DFT results

- a-SiO₂ (4.1 OH/nm²), reaction O-H* + HfI4 → O-HfI3* + HI at a full inhibitor layer of (dimethylamino)trimethylsilane (bound by SiMe3(NMe2) + H* → SiC3H9* + C2H7N; 2.8 per nm²), less one molecule per cell,, A = 1.45 nm², P = 10 Pa: transition-state theory on optB88-vdW//r2SCAN+rVV10 (remark: not checked against measurements; one patch of a glass that a learned potential made; the slab has a lower form; with estimated vibrations) log10 of the net rate per site in s⁻¹ at 150 °C, for this reaction in the absence of competing ones 1.7, log10 of the net rate per site in s⁻¹ at 250 °C, for this reaction in the absence of competing ones 1.1, log10 of the net rate per site in s⁻¹ at 350 °C, for this reaction in the absence of competing ones 0.7
- bare Cu(111) slab, reaction RuO4 → RuO3* + O* at a full inhibitor layer of methanethiol (bound by MeSH → CH3S* + ½ H2; 6.1 per nm²), less one molecule per cell,, A = 1.48 nm², P = 10 Pa: transition-state theory on rev-vdW-DF2//r2SCAN+rVV10 (remark: not checked against measurements; an unconfirmed saddle; the inhibitors move aside, over an unknown barrier; the product can fall back, so it assumes a further step that takes 1 s; with estimated vibrations) log10 of the net rate per site in s⁻¹ at 150 °C, for this reaction in the absence of competing ones -10.1, log10 of the net rate per site in s⁻¹ at 250 °C, for this reaction in the absence of competing ones -8.1, log10 of the net rate per site in s⁻¹ at 350 °C, for this reaction in the absence of competing ones -6.6
- amorphous MoO₃ with 4.1 × 10¹⁴ OH/cm² (model of Mo native oxide), reaction O-H* + MoCl5 → O-MoCl4* + HCl at a full inhibitor layer of butanethiol (bound by BuSH + OH* → C4H9S* + H2O; 4.1 per nm²), less one molecule per cell,, A = 1.46 nm², P = 10 Pa: transition-state theory on HSE06-D3(BJ)//r2SCAN+rVV10 (remark: not checked against measurements; from a constrained structure, not a true saddle; one patch of a glass that a learned potential made; the products lie above the transition state; with estimated vibrations) log10 of the net rate per site in s⁻¹ at 250 °C, for this reaction in the absence of competing ones -0.9, log10 of the net rate per site in s⁻¹ at 400 °C, for this reaction in the absence of competing ones -0.8, log10 of the net rate per site in s⁻¹ at 550 °C, for this reaction in the absence of competing ones -0.7
- bare Ru(0001), reaction Ru(dmpd)2 → C14H21Ru* + H* (by C-H scission; Ru(dmpd)2 = bis(2,4-dimethylpentadienyl)ruthenium) at a full inhibitor layer of acetic acid (bound by AcOH → C2H3O2* + ½ H2; 7.6 per nm²), less one molecule per cell,, 1.57 nm² cell, gas at 10 Pa: transition-state theory on optB88-vdW//r2SCAN+rVV10 (remark: not checked against measurements; a product has no bond to the surface, and might desorb; assumes that the H is carried off; with estimated vibrations) log10 of the net rate per site in s⁻¹ at 150 °C, for this reaction in the absence of competing ones -16.1, log10 of the net rate per site in s⁻¹ at 250 °C, for this reaction in the absence of competing ones -13.6, log10 of the net rate per site in s⁻¹ at 350 °C, for this reaction in the absence of competing ones -11.8
- bare Mo(110) slab, reaction MoCl5 → MoCl4* + Cl* at a full inhibitor layer of benzaldehyde (bound by benzaldehyde → C7H5O* + ½ H2; 2.0 per nm²), less one molecule per cell,, A = 1.54 nm², P = 10 Pa: transition-state theory on r2SCAN+rVV10 (remark: not checked against measurements; an upper limit; other bonds change too; with estimated vibrations) log10 of the net rate per site in s⁻¹ at 250 °C, for this reaction in the absence of competing ones 4.1, log10 of the net rate per site in s⁻¹ at 400 °C, for this reaction in the absence of competing ones 4.1, log10 of the net rate per site in s⁻¹ at 550 °C, for this reaction in the absence of competing ones 4.0
- H/Si(100)-(2×1) at one H per dimer atom, reaction Si-H* + Hf(NEtMe)4 → Si-Hf(NEtMe)3* + HNEtMe (Hf(NEtMe)4 = tetrakis(ethylmethylamido)hafnium), A = 1.18 nm², P = 10 Pa: transition-state theory on ωB97M-V//r2SCAN+rVV10 (remark: r2SCAN+rVV10 missed its lab check on sticking probabilities; crowded by its periodic images) log10 of the net rate per site in s⁻¹ at 150 °C, for this reaction in the absence of competing ones -2.2, log10 of the net rate per site in s⁻¹ at 250 °C, for this reaction in the absence of competing ones -2.4, log10 of the net rate per site in s⁻¹ at 350 °C, for this reaction in the absence of competing ones -2.5, log10 of the net rate per site in s⁻¹ at 450 °C, for this reaction in the absence of competing ones -2.5
- a-HfO₂ (6.7 OH/nm²), reaction O-H* + Hf(MeCp)2Me(OMe) → O-Hf(MeCp)2Me* + MeOH (Hf(MeCp)2Me(OMe) = methoxo(methyl)bis(methylcyclopentadienyl)hafnium) at a full inhibitor layer of acetylacetone (enol) (bound by Hacac + OH* → C5H7O2* + H2O; 3.3 per nm²), less one molecule per cell,, A = 1.19 nm², P = 10 Pa: transition-state theory on ωB97M-V//r2SCAN+rVV10 (remark: not checked against measurements; a spectator ligand has slipped on or left its metal; a surface atom is drawn up, over an unknown barrier; one patch of a glass that a learned potential made; with estimated vibrations) log10 of the net rate per site in s⁻¹ at 150 °C, for this reaction in the absence of competing ones -21.6, log10 of the net rate per site in s⁻¹ at 250 °C, for this reaction in the absence of competing ones -18.3, log10 of the net rate per site in s⁻¹ at 350 °C, for this reaction in the absence of competing ones -16.0
- hydroxylated monoclinic ZrO₂(1̄11) with 4.5 bridging OH nm⁻², reaction O-H* + Hf(NMe2)4 → O-Hf(NMe2)3* + HNMe2 (Hf(NMe2)4 = tetrakis(dimethylamido)hafnium) at a full inhibitor layer of butanethiol (bound by BuSH + OH* → C4H9S* + H2O; 3.0 per nm²), less one molecule per cell,, A = 1.33 nm², P = 10 Pa: transition-state theory on ωB97M-V//r2SCAN+rVV10 (remark: not checked against measurements; an unconfirmed saddle; the separated products may be too high; with estimated vibrations) log10 of the net rate per site in s⁻¹ at 150 °C, for this reaction in the absence of competing ones 4.1, log10 of the net rate per site in s⁻¹ at 250 °C, for this reaction in the absence of competing ones 2.9, log10 of the net rate per site in s⁻¹ at 350 °C, for this reaction in the absence of competing ones 1.2
- bare Co(0001) slab, reaction [C4H9S]* + Ru(EtCp)2 → EtCp* + [C4H9S]Ru(EtCp) (Ru(EtCp)2 = bis(ethylcyclopentadienyl)ruthenium) at a full inhibitor layer of butanethiol (bound by BuSH → C4H9S* + ½ H2; 6.1 per nm²), A = 1.47 nm², P = 10 Pa: transition-state theory on r2SCAN+rVV10 (remark: not checked against measurements; a structure isn't fully relaxed; a surface atom is drawn up, over an unknown barrier; an inhibitor lifts off the surface, over an unknown barrier; from a constrained structure, not a true saddle; the final products' energy is unknown; with estimated vibrations) log10 of the net rate per site in s⁻¹ at 150 °C, for this reaction in the absence of competing ones -78.2, log10 of the net rate per site in s⁻¹ at 250 °C, for this reaction in the absence of competing ones -63.5, log10 of the net rate per site in s⁻¹ at 350 °C, for this reaction in the absence of competing ones -53.5
- amorphous Si₃N₄ surface with 4.3 NH₂ nm⁻² and 4.3 NH nm⁻², reaction N-H* + Ru(EtCp)2 → N-Ru(EtCp)* + EtCpH (Ru(EtCp)2 = bis(ethylcyclopentadienyl)ruthenium) at a full inhibitor layer of HCOOH (bound by HCOOH + NH2* → CHO2* + NH3; 4.3 per nm²), less one molecule per cell,, A = 1.16 nm², P = 10 Pa: transition-state theory on rev-vdW-DF2//r2SCAN+rVV10 (remark: not checked against measurements; an unconfirmed saddle; crowded by its periodic images; its edge-sharing tetrahedra may be unusually reactive; one patch of a glass that a learned potential made; the separated products may be too high; the slab has a lower form; with estimated vibrations) log10 of the net rate per site in s⁻¹ at 150 °C, for this reaction in the absence of competing ones -25.0, log10 of the net rate per site in s⁻¹ at 250 °C, for this reaction in the absence of competing ones -20.5, log10 of the net rate per site in s⁻¹ at 350 °C, for this reaction in the absence of competing ones -17.4
- a-Al₂O₃ (7.2 OH/nm²), reaction O-H* + MoO2Cl2 → O-MoO2Cl* + HCl at a full inhibitor layer of butanoic acid (bound by nPrCOOH + OH* → C4H7O2* + H2O; 4.5 per nm²), A = 1.11 nm², P = 10 Pa: transition-state theory on HSE06-D3(BJ)//r2SCAN+rVV10 (remark: not checked against measurements; from a constrained structure, not a true saddle; one patch of a glass that a learned potential made; the constraint may raise the top; the slab has a lower form; the true top may be higher; with estimated vibrations) log10 of the net rate per site in s⁻¹ at 250 °C, for this reaction in the absence of competing ones -19.2, log10 of the net rate per site in s⁻¹ at 400 °C, for this reaction in the absence of competing ones -15.0, log10 of the net rate per site in s⁻¹ at 550 °C, for this reaction in the absence of competing ones -12.3
- Cu₂O(100) with a bridging OH density of 5.6 nm⁻², as a model of the native oxide on Cu, reaction O-H* + HfCl4 → O-HfCl3* + HCl, A = 1.43 nm², P = 10 Pa: transition-state theory on rev-vdW-DF2//r2SCAN+rVV10 (remark: this method missed its lab check on sticking probabilities; with estimated vibrations) log10 of the net rate per site in s⁻¹ at 150 °C, for this reaction in the absence of competing ones 3.8, log10 of the net rate per site in s⁻¹ at 250 °C, for this reaction in the absence of competing ones 4.0, log10 of the net rate per site in s⁻¹ at 350 °C, for this reaction in the absence of competing ones 3.7, log10 of the net rate per site in s⁻¹ at 450 °C, for this reaction in the absence of competing ones 3.4
- adsorbate-free (111) surface of CoSi₂ whose outermost trilayer is Si-Co-Si, reaction BuSH → SBu* + H* (by S-H scission; BuSH = butanethiol), A = 1.10 nm², P = 10 Pa: transition-state theory on rev-vdW-DF2//r2SCAN+rVV10 (remark: this method missed its lab check on sticking probabilities; assumes that the H is carried off) log10 of the net rate per site in s⁻¹ at 150 °C, for this reaction in the absence of competing ones 4.4, log10 of the net rate per site in s⁻¹ at 250 °C, for this reaction in the absence of competing ones 4.4, log10 of the net rate per site in s⁻¹ at 350 °C, for this reaction in the absence of competing ones 4.3, log10 of the net rate per site in s⁻¹ at 450 °C, for this reaction in the absence of competing ones 4.1
- bare W(110) slab, reaction Mo(cht)(CO)3 → C10H7MoO3* + H* (by C-H scission; Mo(cht)(CO)3 = tricarbonyl(cycloheptatriene)molybdenum) at a full inhibitor layer of acetic acid (bound by AcOH → C2H3O2* + ½ H2; 7.4 per nm²), A = 1.48 nm², P = 10 Pa: transition-state theory on optB88-vdW//r2SCAN+rVV10 (remark: not checked against measurements; from a constrained structure, not a true saddle; the final products' energy is unknown; the inhibitors move aside, over an unknown barrier; with estimated vibrations) log10 of the net rate per site in s⁻¹ at 150 °C, for this reaction in the absence of competing ones -83.0, log10 of the net rate per site in s⁻¹ at 250 °C, for this reaction in the absence of competing ones -68.0, log10 of the net rate per site in s⁻¹ at 350 °C, for this reaction in the absence of competing ones -57.8
- clean TiN(100), reaction [C2H5O]* + RuCp2 → C5H5* + [C2H5O]Ru(C5H5) (RuCp2 = bis(cyclopentadienyl)ruthenium) at a full inhibitor layer of ethanol (bound by EtOH → C2H5O* + ½ H2; 6.7 per nm²), A = 1.78 nm², P = 10 Pa: transition-state theory on rev-vdW-DF2//r2SCAN+rVV10 (remark: not checked against measurements; from a constrained structure, not a true saddle; the final products' energy is unknown; with estimated vibrations) log10 of the net rate per site in s⁻¹ at 150 °C, for this reaction in the absence of competing ones -78.7, log10 of the net rate per site in s⁻¹ at 250 °C, for this reaction in the absence of competing ones -63.6, log10 of the net rate per site in s⁻¹ at 350 °C, for this reaction in the absence of competing ones -53.3
- a-TiO₂ (4.1 OH/nm²), reaction O-H* + HfCp2Cl2 → O-Hf(C5H5)2Cl* + HCl (HfCp2Cl2 = dichlorobis(cyclopentadienyl)hafnium), A = 1.46 nm², P = 10 Pa: transition-state theory on r2SCAN+rVV10 (remark: this method missed its lab check on sticking probabilities; a lower path may exist; one patch of a glass that a learned potential made; the saddle covers only part of the step) log10 of the net rate per site in s⁻¹ at 150 °C, for this reaction in the absence of competing ones 4.0, log10 of the net rate per site in s⁻¹ at 250 °C, for this reaction in the absence of competing ones 3.6, log10 of the net rate per site in s⁻¹ at 350 °C, for this reaction in the absence of competing ones 2.8, log10 of the net rate per site in s⁻¹ at 450 °C, for this reaction in the absence of competing ones 2.1